r²SCAN+rVV10 predicts that ordered Ba₀.₅Sr₀.₅AgAs (P3̄m1, trigonal) has an avg. Bader vol. (Ba) of 26.8 Å^3, an avg. Bader vol. (Sr) of 19.0 Å^3, an avg. Bader vol. (Ag) of 23.8 Å^3 and an avg. Bader vol. (As) of 30.7 Å^3.

DFT (r2SCAN) gives As₅Fe₁₂ (R32, rhombohedral) an avg. Bader vol. (Fe) of 11.3 Å^3 and an avg. Bader vol. (As) of 17.1 Å^3.

DFT (r2SCAN) predicts that Ca₂F₇Sc (P2₁/c, monoclinic) has an avg. Bader vol. (Ca) of 11.3 Å^3, an avg. Bader vol. (Sc) of 8.0 Å^3 and an avg. Bader vol. (F) of 12.9 Å^3.

DFT (r2SCAN) gives ordered Ba₀.₂Sr₀.₈TiO₃ (P4/mmm, tetragonal) an avg. Bader vol. (Ba) of 20.0 Å^3, an avg. Bader vol. (Sr) of 15.5 Å^3, an avg. Bader vol. (Ti) of 6.7 Å^3 and an avg. Bader vol. (O) of 12.4 Å^3.

r²SCAN+U predicts that Th4UO10 (R-3m) has an avg. Bader vol. (Th) of 17.1 Å^3, an avg. Bader vol. (U) of 16.4 Å^3 and an avg. Bader vol. (O) of 13.2 Å^3.

DFT (r2SCAN) gives Ba₂O₄Rh (I4₁/acd, tetragonal) an avg. Bader vol. (Ba) of 22.6 Å^3, an avg. Bader vol. (Rh) of 10.7 Å^3 and an avg. Bader vol. (O) of 12.8 Å^3.

DFT (r2SCAN) gives Cr₂MnTi (F4̄3m, cubic) an avg. Bader vol. (Ti) of 10.2 Å^3, an avg. Bader vol. (Cr) of 13.7 Å^3 and an avg. Bader vol. (Mn) of 15.5 Å^3.

DFT (r2SCAN) predicts that GePt₂SnSr (P4/nmm, tetragonal) has an avg. Bader vol. (Sr) of 18.1 Å^3, an avg. Bader vol. (Pt) of 25.5 Å^3, an avg. Bader vol. (Sn) of 20.9 Å^3 and an avg. Bader vol. (Ge) of 16.3 Å^3.

r²SCAN+U predicts that TlBa2Cr2F11 (I4/mmm) has an avg. Bader vol. (Tl) of 33.3 Å^3, an avg. Bader vol. (Ba) of 22.5 Å^3, an avg. Bader vol. (Cr) of 7.4 Å^3 and an avg. Bader vol. (F) of 14.7 Å^3.

r²SCAN+U predicts that Br₅KU (C2/c, monoclinic) has an avg. Bader vol. (K) of 23.3 Å^3, an avg. Bader vol. (U) of 20.4 Å^3 and an avg. Bader vol. (Br) of 42.9 Å^3.

r²SCAN+rVV10 predicts that O₉S₂W (P2₁/c, monoclinic) has an avg. Bader vol. (W) of 8.9 Å^3, an avg. Bader vol. (S) of 3.7 Å^3 and an avg. Bader vol. (O) of 15.7 Å^3.

DFT (r2SCAN) predicts that Ir₂Mg₂Zn₃ (C2/m, monoclinic) has an avg. Bader vol. (Mg) of 6.0 Å^3, an avg. Bader vol. (Ir) of 27.4 Å^3 and an avg. Bader vol. (Zn) of 15.1 Å^3.

DFT (r2SCAN) predicts that ordered Ta₀.₅Nb₀.₅Zn₂ (F4̄3m, cubic) has an avg. Bader vol. (Ta) of 17.5 Å^3, an avg. Bader vol. (Nb) of 16.4 Å^3 and an avg. Bader vol. (Zn) of 13.5 Å^3.

r²SCAN+rVV10 gives Ba₃Bi₄In₄ (Immm, orthorhombic) an avg. Bader vol. (Ba) of 30.1 Å^3, an avg. Bader vol. (In) of 30.7 Å^3 and an avg. Bader vol. (Bi) of 43.2 Å^3.

DFT (r2SCAN) predicts that Ag₂F₅Zn (Cc, monoclinic) has an avg. Bader vol. (Ag) of 17.3 Å^3, an avg. Bader vol. (Zn) of 8.8 Å^3 and an avg. Bader vol. (F) of 13.0 Å^3.

DFT (r2SCAN) gives CoNiPtTa (Pmmm, orthorhombic) an avg. Bader vol. (Ta) of 12.3 Å^3, an avg. Bader vol. (Co) of 11.3 Å^3, an avg. Bader vol. (Ni) of 11.3 Å^3 and an avg. Bader vol. (Pt) of 17.9 Å^3.

DFT (r2SCAN) predicts that Al₇Mo₂Zn₂ (C2/m, monoclinic) has an avg. Bader vol. (Mo) of 27.1 Å^3, an avg. Bader vol. (Zn) of 19.1 Å^3 and an avg. Bader vol. (Al) of 11.4 Å^3.

DFT (r2SCAN) gives Ba3CaTiWO9 (P63mc) an avg. Bader vol. (Ba) of 23.5 Å^3, an avg. Bader vol. (Ca) of 10.8 Å^3, an avg. Bader vol. (Ti) of 7.0 Å^3, an avg. Bader vol. (W) of 8.4 Å^3 and an avg. Bader vol. (O) of 14.2 Å^3.

DFT (r2SCAN) predicts that Cr3Pt (Pm-3n) has an avg. Bader vol. (Cr) of 11.4 Å^3 and an avg. Bader vol. (Pt) of 21.7 Å^3.

DFT (r2SCAN) predicts that CuPdScZn (F4̄3m, cubic) has an avg. Bader vol. (Sc) of 10.2 Å^3, an avg. Bader vol. (Pd) of 20.6 Å^3, an avg. Bader vol. (Cu) of 15.9 Å^3 and an avg. Bader vol. (Zn) of 14.2 Å^3.

DFT (r2SCAN) gives Mo₁₄VZr (Cmmm, orthorhombic) an avg. Bader vol. (Zr) of 12.9 Å^3, an avg. Bader vol. (V) of 11.5 Å^3 and an avg. Bader vol. (Mo) of 16.3 Å^3.

DFT (r2SCAN) predicts that LaNRuSi (P4/nmm, tetragonal) has an avg. Bader vol. (La) of 20.5 Å^3, an avg. Bader vol. (Ru) of 19.5 Å^3, an avg. Bader vol. (Si) of 9.3 Å^3 and an avg. Bader vol. (N) of 17.3 Å^3.

DFT (r2SCAN) gives LiSr2Fe2N3 (C2/c) an avg. Bader vol. (Li) of 3.5 Å^3, an avg. Bader vol. (Sr) of 18.4 Å^3, an avg. Bader vol. (Fe) of 16.0 Å^3 and an avg. Bader vol. (N) of 16.7 Å^3.

DFT (r2SCAN) predicts that Sr2Pt3Zn4Ga (P-4m2) has an avg. Bader vol. (Sr) of 18.1 Å^3, an avg. Bader vol. (Pt) of 26.9 Å^3, an avg. Bader vol. (Zn) of 15.1 Å^3 and an avg. Bader vol. (Ga) of 18.8 Å^3.

r²SCAN+rVV10 gives Cs₂PoSe₂Sn (C2/m, monoclinic) an avg. Bader vol. (Cs) of 41.1 Å^3, an avg. Bader vol. (Sn) of 24.1 Å^3, an avg. Bader vol. (Po) of 57.1 Å^3 and an avg. Bader vol. (Se) of 43.7 Å^3.

DFT (r2SCAN) gives Mg7Pd2Ga2 (C2/m) an avg. Bader vol. (Mg) of 7.8 Å^3, an avg. Bader vol. (Pd) of 42.2 Å^3 and an avg. Bader vol. (Ga) of 31.8 Å^3.

DFT (r2SCAN) predicts that GeNi₃S (Pmc2₁, orthorhombic) has an avg. Bader vol. (Ni) of 11.5 Å^3, an avg. Bader vol. (Ge) of 15.1 Å^3 and an avg. Bader vol. (S) of 17.8 Å^3.

r²SCAN+rVV10 predicts that BaS₃Zr (Cc, monoclinic) has an avg. Bader vol. (Ba) of 27.4 Å^3, an avg. Bader vol. (Zr) of 12.1 Å^3 and an avg. Bader vol. (S) of 29.4 Å^3.

r²SCAN+rVV10 predicts that BaBr₅Cs₂Tl (Cmc2₁, orthorhombic) has an avg. Bader vol. (Cs) of 40.4 Å^3, an avg. Bader vol. (Tl) of 34.9 Å^3, an avg. Bader vol. (Ba) of 28.8 Å^3 and an avg. Bader vol. (Br) of 44.6 Å^3.

DFT (r2SCAN) predicts that ZnAu2F8 (P4/mcc) has an avg. Bader vol. (Zn) of 8.5 Å^3, an avg. Bader vol. (Au) of 17.2 Å^3 and an avg. Bader vol. (F) of 13.1 Å^3.

DFT (r2SCAN) gives MgRhPdZn (F-43m) an avg. Bader vol. (Mg) of 5.0 Å^3, an avg. Bader vol. (Rh) of 20.2 Å^3, an avg. Bader vol. (Pd) of 19.6 Å^3 and an avg. Bader vol. (Zn) of 11.9 Å^3.

DFT (r2SCAN) gives Cs₂Cu₂F₇ (C2/m, monoclinic) an avg. Bader vol. (Cs) of 33.4 Å^3, an avg. Bader vol. (Cu) of 8.6 Å^3 and an avg. Bader vol. (F) of 14.7 Å^3.